First-principles data

With r²SCAN, we obtain for Li3NbO4 (I-43m) (remark: signs depend on the cell's orientation) a d14 (SHG) of 0.65 pm/V.

Calculations on DyCsSiS4 (P2_12_12_1, No. 19) with r²SCAN (remark: signs depend on the cell's orientation) yield a d14 (SHG) of -0.71 pm/V.

Calculations on BiMgSr2Sb (Cmc2_1, No. 36) with r²SCAN (remark: signs depend on the cell's orientation) yield a d33 (SHG) of -25.7 pm/V, a d32 (SHG) of -22.5 pm/V and a d31 (SHG) of 7.94 pm/V.

Calculations on Y11Lu5O24 (P1, No. 1) with r²SCAN (remark: signs depend on the cell's orientation) yield a d31 (SHG) of 0.00 pm/V, a d22 (SHG) of 0.00 pm/V, a d14 (SHG) of 0.00 pm/V and a d16 (SHG) of 0.00 pm/V.

With r²SCAN, we obtain for CdSbP (C2, No. 5) (remark: signs depend on the cell's orientation) a d16 (SHG) of -51.8 pm/V, a d14 (SHG) of -29.6 pm/V, a d22 (SHG) of 27.2 pm/V and a d23 (SHG) of 20.1 pm/V.

With r²SCAN, we obtain for Y2SrBa3Sb2O12 (R3, No. 146) (remark: signs depend on the cell's orientation) a d33 (SHG) of 0.14 pm/V, a d11 (SHG) of -0.09 pm/V, a d31 (SHG) of -0.09 pm/V and a d22 (SHG) of -0.07 pm/V.

Calculations on melilite-type ZnSr2Ge2O7 with r²SCAN (remark: signs depend on the cell's orientation) yield a d14 (SHG) of 0.08 pm/V.

Calculations on gamma-TeO2 (P212121) with r²SCAN (remark: signs depend on the cell's orientation) yield a d14 (SHG) of -0.68 pm/V.